body-centered cubic potassium metal(111) surface, t$_{film}$ = 16.6 Å; DFT (PBEsol); work function Φ: 2.2 eV [measured: K (Im-3m): work function = 2.25 eV (approximate, photoelectric threshold)]
hexagonal ordered Ge$_{1.5}$Si$_{1.5}$N$_4$ (P$\bar{6}$); r2SCAN+D3(BJ); computed maximum gap around the Fermi energy: 3.657 eV; computed HOMO-LUMO gap: 3.657 eV
Mg$_2$Sb$_2$Se$_3$S$_3$, 2D sheet; PBE0@PBE; computed VBM–CBM gap: 2.6 eV
ReMoO6, sheet; RPBE (remark: doubtful); work function Φ: 6.3 eV
monoclinic BiSb$_3$Te$_6$ (Cm), 2D sheet, 1-layer; PBE+D3(BJ); mean nearest-neighbour distance: 3.020 Å; vertical distance between the top and bottom atoms: 7.475 Å; lattice parameter a: 4.261 Å; lattice parameter b: 7.401 Å
rock-salt rubidium fluoride(001) surface, t$_{film}$ = 8.6 Å; HSE06@PBE; computed VBM–CBM gap: 6.8 eV [measured: bulk RbF (Fm-3m): band gap = 10.4 eV]
rhombohedral Pt$_3$CuAl$_4$ (R3); DFT (r2SCAN); lattice parameter a: 6.852 Å; c-axis lattice parameter: 8.417 Å
cubic ordered AlSb$_{0.25}$As$_{0.75}$ (P$\bar{4}$3m); DFT (LDA); bulk elastic modulus: 69 GPa
AlB2-type hafnium diboride, Se$_{\mathrm{B}}$, substitution level 1/16; LAK; N(E) within ~0.4 eV of E$_F$: 0.229 states/eV per atom
elemental silver, neutral H$_{\mathrm{i}}$, 27 atoms per supercell; DFT (PBE) (remark: doubtful: the k-mesh, or the interpolation on it, may be too coarse); N(E) within ~0.4 eV of E$_F$: 0.255 states/eV per atom
TlGaSeTe (R3m), sheet, 2 layers; PBE+D3(BJ) (remark: doubtful); work function Φ: 4.5 eV
monoclinic GeSi$_2$N$_4$(010) surface (P2$_1$/m), t$_{film}$ = 7.4 Å; DFT (PBEsol); electron affinity: 4.8 eV